When Mg2ZnS3 in Cc is calculated with DFT-r2SCAN, the ⟨V_Bader⟩(Mg) is 6.3 Å3, the ⟨V_Bader⟩(Zn) is 13.5 Å3 and the ⟨V_Bader⟩(S) is 34.5 Å3. We ran r²SCAN+rVV10 on Sr2ScGeSe5 in Cmc21 and found that its ⟨V_Bader⟩(Sr) is 19.4 Å3, its ⟨V_Bader⟩(Sc) is 11.4 Å3, its ⟨V_Bader⟩(Ge) is 16.4 Å3 and its ⟨V_Bader⟩(Se) is 33.6 Å3. When V₂CaO₂F₈ in C2/m is calculated with r²SCAN+rVV10, the ⟨V_Bader⟩(Ca) is 11.7 Å3, the ⟨V_Bader⟩(V) is 6.4 Å3, the ⟨V_Bader⟩(O) is 17.3 Å3 and the ⟨V_Bader⟩(F) is 14.0 Å3. When PtFr₂I₆ in Fm-3m is calculated with r²SCAN+rVV10, the ⟨V_Bader⟩(Fr) is 41.8 Å3, the ⟨V_Bader⟩(Pt) is 18.6 Å3 and the ⟨V_Bader⟩(I) is 45.0 Å3. When Na₂TiP₂O₈ in P-3 is calculated with DFT-r2SCAN, the ⟨V_Bader⟩(Na) is 9.4 Å3, the ⟨V_Bader⟩(Ti) is 6.8 Å3, the ⟨V_Bader⟩(P) is 2.8 Å3 and the ⟨V_Bader⟩(O) is 16.0 Å3. We ran DFT-r2SCAN on Rh₃GaLi₄O₈ in R-3m and found that its ⟨V_Bader⟩(Li) is 3.0 Å3, its ⟨V_Bader⟩(Ga) is 7.0 Å3, its ⟨V_Bader⟩(Rh) is 11.7 Å3 and its ⟨V_Bader⟩(O) is 11.8 Å3. We ran DFT-r2SCAN on Ta3NbC in C2/m and found that its ⟨V_Bader⟩(Ta) is 16.5 Å3, its ⟨V_Bader⟩(Nb) is 17.8 Å3 and its ⟨V_Bader⟩(C) is 10.8 Å3. When In₂Zr₅C₃ in R-3m is calculated with DFT-r2SCAN, the ⟨V_Bader⟩(Zr) is 14.0 Å3, the ⟨V_Bader⟩(In) is 29.4 Å3 and the ⟨V_Bader⟩(C) is 14.9 Å3.